DFT results

With RPBE-D3//r2SCAN+rVV10, we obtain for acetone adsorbed on amorphous SiO2 with 4.1 F per nm² (molecular adsorbate, areal density 0.69 nm⁻²) (remark: not checked against measurements; one small patch, and a learned potential made the glass; the surface is metastable, as it has a lower form; at best metastable, as a reacted form is lower in r2SCAN+rVV10) an E_ads (negative for stable adsorption) of -0.46 eV.
Calculations on the CO₂/Rh(111) adsorption system with RPBE//rev-vdW-DF2 (remark: the same calculation in rev-vdW-DF2 missed its lab check) yield an adsorption energy (negative values indicate binding) of 0.11 eV and a formation energy relative to H₂O(g), CH₄(g) and H₂(g) of 2.12 eV.
Calculations on EtSH adsorbed on hydroxylated α-Al2O3(0001), with 15.3 bridging OH per nm² (coverage 0.73 per nm², intact) with RPA+rSE@PBEsol//r2SCAN+rVV10 (remark: not checked against measurements) yield an E_ads (negative for stable adsorption) of -0.51 eV.
Calculations on Mo(CO)₆ on the hydroxylated (001) facet of anatase-phase TiO₂ carrying 4.7 terminal OH groups per nm² (molecular adsorbate, areal density 0.78 nm⁻²) with RPA@PBEsol//r2SCAN+rVV10 (remark: not checked against measurements; the real surface's reconstruction is left out) yield an E_ads (negative for stable adsorption) of -0.49 eV.
Calculations on SiHI₃ on Si-terminated CoSi₂(111) with rev-vdW-DF2 (remark: this method missed its lab check) yield an adsorption energy (negative values indicate binding) of -0.67 eV and a formation energy relative to HI(g), SiH₄(g) and H₂(g) of -2.68 eV.
With r2SCAN+rVV10//rev-vdW-DF2, we obtain for adsorbed SiH₃OCH(CH₂N(CH₃)₂)(CH₃) on the Si-terminated NiSi₂(111) surface (remark: the same calculation in rev-vdW-DF2 missed its lab check; some starts fell apart, so it may be short-lived) an adsorption energy (negative values indicate binding) of -1.00 eV and an E_form relative to CH₄, NH₃, H₂O, SiH₄ and H₂ gases of 3.37 eV.
With optB88-vdW//rev-vdW-DF2, we obtain for the Al(CH₃CH(CH₂)CH₃)2Cl adsorbate on the (110) face of RhAl terminated by aluminum and rhodium (remark: the same calculation in rev-vdW-DF2 missed its lab check; an adsorbate has partly split) an adsorption energy (negative values indicate binding) of -2.16 eV and an energy of formation from Al(s), CH₄(g), HCl(g) and H₂(g) of 1.62 eV.
Calculations on MeOH adsorbed on chlorinated monoclinic HfO2(-111), with 2.3 terminal Cl and 6.9 bridging Cl per nm² (molecular adsorbate, areal density 0.76 nm⁻²) with r2SCAN+rVV10 (remark: not checked against measurements) yield an E_ads (negative for stable adsorption) of -0.53 eV.
Calculations on CO2 adsorbed on Si(111), with one CH3 on each top Si atom (coverage 0.87 per nm², intact) with HSE06-D3//r2SCAN+rVV10 (remark: not checked against measurements; at best metastable, as a reacted form is lower in r2SCAN+rVV10) yield an E_ads (negative for stable adsorption) of -0.14 eV.
With rev-vdW-DF2//r2SCAN+rVV10, we obtain for H2O adsorbed on hydroxylated hexagonal La2O3(0001), with 10.0 OH per nm² (coverage 0.83 per nm², intact) (remark: not checked against measurements; one of several forms of this termination; the surface is metastable, as it has a lower form) an E_ads (negative for stable adsorption) of -0.85 eV.
Calculations on adsorbed H₂S on rutile GeO₂(110) after fluorination to 5.6 terminal plus 5.6 bridging F per nm² (molecular adsorbate, areal density 0.93 nm⁻²) with RPBE-D3//r2SCAN+rVV10 (remark: not checked against measurements; depends on the slab's thickness) yield an E_ads (negative for stable adsorption) of -0.33 eV.
With vdW-DF2, we obtain for CpH adsorbed on bare Cu(111) (molecular adsorbate, areal density 1.14 nm⁻²) (remark: the same calculation in r2SCAN+rVV10 missed its lab check) an E_ads (negative for stable adsorption) of -0.43 eV.
With r2SCAN+rVV10, we obtain for H₂O adsorbed on GaN(101̄0) with one NH₂ on each top Ga and one H on each top N (molecular adsorbate, areal density 1.01 nm⁻²) (remark: not checked against measurements) an E_ads (negative for stable adsorption) of -0.58 eV.
Calculations on SiMe3Cl adsorbed on bare TiN(111), ending in Ti (coverage 1.08 per nm², intact) with r2SCAN+rVV10 (remark: this method missed its lab check; the slab's magnetism is unchecked; the slab's magnetism is probably much exaggerated; at best metastable, as a reacted form is lower in r2SCAN+rVV10) yield an E_ads (negative for stable adsorption) of -0.90 eV.
Calculations on SiH₃N(CH₃)₂ adsorbed on the Ni/Si-terminated NiSi(111) surface with RPBE//rev-vdW-DF2 (remark: the same calculation in rev-vdW-DF2 missed its lab check; some starts fell apart, so it may be short-lived) yield an adsorption energy (negative values indicate binding) of -0.09 eV and a formation energy relative to CH₄(g), NH₃(g), SiH₄(g) and H₂(g) of 2.04 eV.
With rev-vdW-DF2//r2SCAN+rVV10, we obtain for Mo(CO)₆ adsorbed on bare bixbyite-structured Y₂O₃(111) (molecular adsorbate, areal density 0.52 nm⁻²) (remark: not checked against measurements) an E_ads (negative for stable adsorption) of -1.69 eV.
With optB88-vdW//rev-vdW-DF2, we obtain for adsorbed Cl atom on Ir(111) (remark: the same calculation in rev-vdW-DF2 missed its lab check) an adsorption energy (negative values indicate binding) of -3.12 eV and a formation energy relative to HCl(g) and H₂(g) of -0.92 eV.
Calculations on AlH(CH₃)₂ on Al/Ni-terminated NiAl(110) with 8.5 preadsorbed CO per nm² (slab area 0.94 × 10⁻¹⁴ cm² per cell) with r2SCAN+rVV10//rev-vdW-DF2 (remark: the same calculation in rev-vdW-DF2 missed its lab check on clean surfaces) yield an adsorption energy (negative values indicate binding) of -1.02 eV.
Calculations on CpH adsorbed on Ni-terminated δ-Ni2Si(100) (axes b < a < c) with rev-vdW-DF2 (remark: this method missed its lab check) yield an adsorption energy (negative values indicate binding) of -2.15 eV and a formation energy relative to CH₄(g) and H₂(g) of 3.85 eV.
Calculations on MeOH adsorbed on a free monolayer of h-BN (coverage 0.74 per nm², intact) with r2SCAN+rVV10 (remark: not checked against measurements) yield an E_ads (negative for stable adsorption) of -0.22 eV.
With RPBE, we obtain for NH2 adsorbed on bare β-Mo2N(001) (coverage 0.69 per nm², intact) (remark: the same calculation in r2SCAN+rVV10 missed its lab check; the surface is metastable, as it has a lower form) an E_ads (negative for stable adsorption) of -2.90 eV.
With r2SCAN+rVV10//rev-vdW-DF2, we obtain for Mo(110)-adsorbed Si(CH₃)₃(OC(CH₃)(CHC(CH₃)(O))) (remark: the same calculation in rev-vdW-DF2 missed its lab check) an adsorption energy (negative values indicate binding) of -3.76 eV and a formation energy relative to CH₄(g), H₂O(g), SiH₄(g) and H₂(g) of 2.68 eV.
With RPA+rSE@PBEsol//r2SCAN+rVV10, we obtain for H₂O on fluorinated wurtzite ZnO(101̄0) with 11.9 F/nm² (molecular adsorbate, areal density 0.75 nm⁻²) (remark: not checked against measurements; the surface is metastable, as it has a lower form) an E_ads (negative for stable adsorption) of -0.76 eV.
Calculations on HBr on a β-Si₃N₄(0001) substrate with NH₂ and NH areal densities of 6.0 and 6.0 nm⁻², respectively (molecular adsorbate, areal density 0.67 nm⁻²) with HSE06-D3//r2SCAN+rVV10 (remark: not checked against measurements; at best metastable, as a reacted form is lower in r2SCAN+rVV10) yield an E_ads (negative for stable adsorption) of -0.23 eV.
Calculations on SiCl2F2 adsorbed on Si-terminated IrSi(011) (axes b < a < c) with r2SCAN+rVV10//rev-vdW-DF2 (remark: the same calculation in rev-vdW-DF2 missed its lab check) yield an adsorption energy (negative values indicate binding) of -0.46 eV and a formation energy relative to HF(g), SiH₄(g), HCl(g) and H₂(g) of -4.88 eV.
Calculations on SiMe3(NMe2) adsorbed on bare Ta(110) (coverage 0.81 per nm², intact) with vdW-DF2 (remark: the same calculation in r2SCAN+rVV10 missed its lab check) yield an E_ads (negative for stable adsorption) of -0.53 eV.
Calculations on O3 adsorbed on hydroxylated bixbyite In2O3(111), with 3.4 bridging OH per nm² (coverage 0.56 per nm², intact) with ωB97M-V//r2SCAN+rVV10 (remark: not checked against measurements) yield an E_ads (negative for stable adsorption) of -0.30 eV.
With optB88-vdW//rev-vdW-DF2, we obtain for MoF5 adsorbed on Si-terminated hexagonal MoSi2(10-11) (remark: the same calculation in rev-vdW-DF2 missed its lab check; the surface itself rearranges) an adsorption energy (negative values indicate binding) of -2.46 eV and a ΔE_f (vs. Mo(s), HF(g), H₂(g)) of -3.50 eV.
Calculations on NH₂ adsorbate on a distorted, bare cubic TaN(100) slab (molecular adsorbate, areal density 0.65 nm⁻²) with rev-vdW-DF2 (remark: the same calculation in r2SCAN+rVV10 missed its lab check; the thin slab distorts; the surface is metastable, as it has a lower form) yield an E_ads (negative for stable adsorption) of -3.73 eV.
Calculations on CF₃COOH on clean C54-TiSi₂(001) (molecular adsorbate, areal density 0.64 nm⁻²) with rev-vdW-DF2 (remark: not checked against measurements; the thin slab distorts; the surface is metastable, as it has a lower form) yield an E_ads (negative for stable adsorption) of -2.44 eV.
Calculations on NF₃ adsorbed on 4H-SiC(0001) with monolayer H termination of the top Si atoms (molecular adsorbate, areal density 1.02 nm⁻²) with ωB97M-V//r2SCAN+rVV10 (remark: not checked against measurements) yield an E_ads (negative for stable adsorption) of -0.14 eV.
With RPBE-D3//r2SCAN+rVV10, we obtain for CO2 adsorbed on hydroxylated rutile SnO2(110), with 4.7 terminal OH and 4.7 bridging OH per nm² (coverage 0.78 per nm², intact) (remark: not checked against measurements; depends on the slab's thickness) an E_ads (negative for stable adsorption) of -0.24 eV.